ordered CdS0.6Se0.4 in R3m, +2% biaxial strain in the (0001) plane, other dimensions held
functional: DFT (r2SCAN)
E_strained − E_unstrained: 8.302 meV/atom
half-trace of the in-plane stress tensor (compression negative): 2.380 GPa

ZrHf2S6 in C2/m, -3% biaxial strain in the (001) plane
functional: PBE+D3(BJ)
E_strained − E_unstrained: 13.35 meV/atom
half-trace of the in-plane stress tensor (compression negative): -3.508 GPa

CdCl2 in R-3m, +0.75% biaxial strain in the (0001) plane
functional: rev-vdW-DF2
E_strained − E_unstrained: 0.303 meV/atom
half-trace of the in-plane stress tensor (compression negative): 0.478 GPa

Zr5C2N3 in R-3m, -2.4% biaxial strain in the (0001) plane
functional: SevenNet-l3i5 (machine-learned potential)
E_strained − E_unstrained: 20.71 meV/atom
half-trace of the in-plane stress tensor (compression negative): -11.31 GPa

vacancy-ordered double perovskite ZrCs2I6, -1.6% biaxial strain in the (001) plane
functional: DFT-LDA
E_strained − E_unstrained: 1.736 meV/atom
half-trace of the in-plane stress tensor (compression negative): -0.471 GPa

ordered Ge0.8Si0.2 in Imma, +1.5% biaxial strain in the (001) plane
functional: DFT (PBEsol)
remark: doubtful
E_strained − E_unstrained: 3.831 meV/atom

ordered Ba0.5Sr0.5TiO3 in I4mm, +1% uniaxial strain along [100]
functional: DFT (PBEsol)
E_strained − E_unstrained: 0.971 meV/atom
uniaxial stress (tension positive): 2.694 GPa

ordered W0.5Mo0.5S2 in P-6m2, -3% biaxial strain in the (0001) plane
functional: PET-OMat-S+D3(BJ) (machine-learned potential)
E_strained − E_unstrained: 27.81 meV/atom
half-trace of the in-plane stress tensor (compression negative): -8.639 GPa